Simulation summary

DFT-r2SCAN predicts that Ni2Pt4Cu3 (C2/m) has a mean Bader charge (Ni) of 0.42 e, a mean Bader charge (Pt) of -0.45 e and a mean Bader charge (Cu) of 0.32 e. DFT-r2SCAN gives tetragonal LaPd5InP2 (P4/mmm, tetragonal) a mean Bader charge (La) of 1.66 e, a mean Bader charge (Pd) of -0.30 e, a mean Bader charge (In) of 0.76 e and a mean Bader charge (P) of -0.46 e. DFT-r2SCAN predicts that orthorhombic MgCr2B6 (Immm, orthorhombic) has a mean Bader charge (Mg) of 1.69 e, a mean Bader charge (Cr) of 0.93 e and a mean Bader charge (B) of -0.59 e. DFT-r2SCAN gives NbFeCoIr (Pmmm) a mean Bader charge (Nb) of 1.32 e, a mean Bader charge (Fe) of 0.21 e, a mean Bader charge (Co) of -0.23 e and a mean Bader charge (Ir) of -1.30 e. DFT-r2SCAN gives monoclinic Na2Tl2B10O17 (C2/c, monoclinic) a mean Bader charge (Na) of 0.90 e, a mean Bader charge (Tl) of 0.83 e, a mean Bader charge (B) of 2.43 e and a mean Bader charge (O) of -1.63 e. r²SCAN+rVV10 predicts that monoclinic HgSiTe3 (C2/m, monoclinic) has a mean Bader charge (Hg) of 0.19 e, a mean Bader charge (Si) of 0.88 e and a mean Bader charge (Te) of -0.36 e. r²SCAN+rVV10 gives monoclinic K4Ba2GeP4 (Cc, monoclinic) a mean Bader charge (K) of 0.74 e, a mean Bader charge (Ba) of 1.31 e, a mean Bader charge (Ge) of 0.55 e and a mean Bader charge (P) of -1.53 e. DFT-r2SCAN predicts that Mg6Al7 (R-3m) has a mean Bader charge (Mg) of 1.34 e and a mean Bader charge (Al) of -1.10 e. DFT-r2SCAN predicts that orthorhombic Na2GeO3 (Cmc2_1, orthorhombic) has a mean Bader charge (Na) of 0.88 e, a mean Bader charge (Ge) of 2.41 e and a mean Bader charge (O) of -1.39 e. r²SCAN+rVV10 gives monoclinic C14H14N4O4Zn (Cc, monoclinic) a mean Bader charge (Zn) of 1.31 e, a mean Bader charge (C) of 0.46 e, a mean Bader charge (O) of -1.27 e, a mean Bader charge (N) of -1.13 e and a mean Bader charge (H) of 0.13 e. DFT-r2SCAN predicts that Na2Li8U11W2O44 (P-1) has a mean Bader charge (Na) of 0.92 e, a mean Bader charge (Li) of 0.92 e, a mean Bader charge (U) of 3.02 e, a mean Bader charge (W) of 3.07 e and a mean Bader charge (O) of -1.10 e. r²SCAN+rVV10 predicts that triclinic C13H18N4O3S (P-1, triclinic) has a mean Bader charge (C) of 0.44 e, a mean Bader charge (H) of 0.13 e, a mean Bader charge (O) of -1.21 e, a mean Bader charge (N) of -1.08 e and a mean Bader charge (S) of -0.06 e. DFT-r2SCAN gives C15 CeNi2 a mean Bader charge (Ce) of 1.07 e and a mean Bader charge (Ni) of -0.53 e. r²SCAN+rVV10 predicts that rhombohedral La2Zn2I (R-3m, rhombohedral) has a mean Bader charge (La) of 1.33 e, a mean Bader charge (Zn) of -0.89 e and a mean Bader charge (I) of -0.88 e. r²SCAN+U gives trigonal SrNpVO6 (P312, trigonal) a mean Bader charge (Sr) of 1.71 e, a mean Bader charge (Np) of 2.79 e, a mean Bader charge (V) of 2.21 e and a mean Bader charge (O) of -1.12 e. DFT-r2SCAN predicts that Y2ZrN3 (I4/mmm) has a mean Bader charge (Y) of 1.89 e, a mean Bader charge (Zr) of 2.10 e and a mean Bader charge (N) of -1.96 e.